{"formula": "PdPt2Sb2", "sg": "R-3m", "case": "+2% uniaxial strain along [1-100], other dimensions held", "xc": "r²SCAN", "nearest-neighbor distance averaged over all atoms [Å]": 2.664, "minimum first-shell distance around Pd [Å]": 2.791, "distance from palladium to the furthest atom in its first coordination sphere [Å]": 2.844}
{"formula": "V3MoSi2", "sg": "#42", "case": "lattice fixed to that of Ta3MoSi2", "xc": "r²SCAN", "nearest-neighbor distance averaged over all atoms [Å]": 2.578, "average distance from the V site to its 15 nearest neighbors [Å]": 2.990}
{"formula": "Cu2HgSiS4", "sg": "Pc", "case": "+4.5% shear strain between [001] and [010]", "xc": "HSE06", "nearest-neighbor distance averaged over all atoms [Å]": 2.235, "minimum first-shell distance around Hg [Å]": 2.528, "distance from mercury to the furthest atom in its first coordination sphere [Å]": 2.565}
{"formula": "KMgPCl6", "sg": "#149", "case": "under biaxial strain of +3.6% in the (10-10) plane, other dimensions fixed", "xc": "r²SCAN", "nearest-neighbor distance averaged over all atoms [Å]": 2.471, "minimum first-shell distance around P [Å]": 2.262, "distance from phosphorus to the furthest atom in its first coordination sphere [Å]": 2.670}
{"formula": "Ba2CaSe3", "sg": "P-3m1", "case": "on the lattice of Ba2CaS3", "xc": "r²SCAN", "nearest-neighbor distance averaged over all atoms [Å]": 3.060, "average distance from the Se site to its 6 nearest neighbors [Å]": 3.097}
{"formula": "Sc4SnN2Se", "sg": "P-6m2", "case": "on the lattice of Sc4SnC2Se", "xc": "r²SCAN", "nearest-neighbor distance averaged over all atoms [Å]": 2.479, "average distance from the N site to its 6 nearest neighbors [Å]": 2.315}
{"formula": "TiVCr4", "sg": "#216", "case": "lattice fixed to that of TiTaCr4", "xc": "r²SCAN", "nearest-neighbor distance averaged over all atoms [Å]": 2.562, "average distance from the V site to its 16 nearest neighbors [Å]": 2.874}
{"formula": "Ga2B2AsP3", "sg": "Pm", "case": "on the lattice of Al2B2AsP3", "xc": "r²SCAN", "nearest-neighbor distance averaged over all atoms [Å]": 2.088, "average distance from the Ga site to its 4 nearest neighbors [Å]": 2.331}
{"formula": "ordered Mo1.5W1.5Pt", "sg": "#155", "case": "lattice fixed to that of Ta3Mo3Pt2", "xc": "PBEsol", "nearest-neighbor distance averaged over all atoms [Å]": 2.598, "average distance from the W site to its 14 nearest neighbors [Å]": 2.933}
{"formula": "ordered Mg0.125Hg0.25Zn0.625Se", "sg": "#156", "case": "lattice fixed to that of MgHg2Zn5S8", "xc": "r²SCAN", "nearest-neighbor distance averaged over all atoms [Å]": 2.371, "average distance from the Se site to its 4 nearest neighbors [Å]": 2.411}
{"formula": "BaC2", "sg": "#12", "case": "lattice fixed to that of CaC2", "xc": "r²SCAN", "nearest-neighbor distance averaged over all atoms [Å]": 1.672}
{"formula": "NiAgGaAl", "sg": "#216", "case": "lattice fixed to that of NiCuGaAl", "xc": "r²SCAN", "nearest-neighbor distance averaged over all atoms [Å]": 2.520, "average distance from the Ag site to its 8 nearest neighbors [Å]": 2.520}
{"formula": "HfTiSi2S8", "sg": "I-4m2", "case": "-2.25% uniaxial strain along [100], other dimensions held", "xc": "r²SCAN", "nearest-neighbor distance averaged over all atoms [Å]": 2.176, "minimum first-shell distance around Ti [Å]": 2.508, "distance from titanium to the furthest atom in its first coordination sphere [Å]": 2.606}
{"formula": "Ti2RhC", "sg": "#194", "case": "lattice fixed to that of V2RhC", "xc": "r²SCAN", "nearest-neighbor distance averaged over all atoms [Å]": 2.183, "average distance from the Ti site to its 3 nearest neighbors [Å]": 2.045}
{"formula": "ordered In0.5Al0.5P0.5Sb0.5", "sg": "#160", "case": "+2.4% axial strain along [1-100] at fixed cross-section", "xc": "r²SCAN", "nearest-neighbor distance averaged over all atoms [Å]": 2.553, "minimum first-shell distance around Sb [Å]": 2.651, "distance from antimony to the furthest atom in its first coordination sphere [Å]": 2.832}
{"formula": "In7Sn2", "sg": "#162", "case": "under biaxial strain of +1.6% in the (11-20) plane, other dimensions fixed", "xc": "r²SCAN", "nearest-neighbor distance averaged over all atoms [Å]": 3.340, "minimum first-shell distance around Sn [Å]": 3.339, "distance from tin to the furthest atom in its first coordination sphere [Å]": 3.441}
{"formula": "BeHgZn2S4", "sg": "#160", "case": "+1.5% axial strain along [1-100] at fixed cross-section", "xc": "r²SCAN", "nearest-neighbor distance averaged over all atoms [Å]": 2.272, "minimum first-shell distance around S [Å]": 2.082, "distance from sulfur to the furthest atom in its first coordination sphere [Å]": 2.532}
{"formula": "LaAlPAs", "sg": "#115", "case": "lattice fixed to that of InAlPAs", "xc": "r²SCAN", "nearest-neighbor distance averaged over all atoms [Å]": 2.414, "average distance from the La site to its 4 nearest neighbors [Å]": 2.718}
{"formula": "Heusler MgPd2In", "case": "lattice fixed to that of TiPd2In", "xc": "r²SCAN", "nearest-neighbor distance averaged over all atoms [Å]": 2.772, "average distance from the Mg site to its 8 nearest neighbors [Å]": 2.772}
{"formula": "chalcopyrite CdSiP2", "case": "+3.6% axial strain along [110] at fixed cross-section", "xc": "r²SCAN", "nearest-neighbor distance averaged over all atoms [Å]": 2.350, "minimum first-shell distance around P [Å]": 2.271, "distance from phosphorus to the furthest atom in its first coordination sphere [Å]": 2.628}
{"formula": "B2PAs", "sg": "#115", "case": "[100], [001] shear strain component = +4.5%", "xc": "r²SCAN", "nearest-neighbor distance averaged over all atoms [Å]": 1.979, "minimum first-shell distance around As [Å]": 2.025, "distance from arsenic to the furthest atom in its first coordination sphere [Å]": 2.082}
{"formula": "Hf2ZrIr6Pt3", "sg": "#12", "case": "under biaxial strain of +1.5% in the (001) plane, other dimensions fixed", "xc": "r²SCAN", "nearest-neighbor distance averaged over all atoms [Å]": 2.803, "minimum first-shell distance around Zr [Å]": 2.814, "distance from zirconium to the furthest atom in its first coordination sphere [Å]": 2.862}
{"formula": "LiBa2TiO6", "sg": "#225", "case": "lattice fixed to that of LiBa2RuO6", "xc": "r²SCAN", "nearest-neighbor distance averaged over all atoms [Å]": 2.134, "average distance from the Ti site to its 6 nearest neighbors [Å]": 1.936}
{"formula": "Cs3SeO4F", "sg": "#215", "case": "lattice fixed to that of Cs3TeO4F", "xc": "HSE06", "nearest-neighbor distance averaged over all atoms [Å]": 2.297, "average distance from the Se site to its 4 nearest neighbors [Å]": 1.646}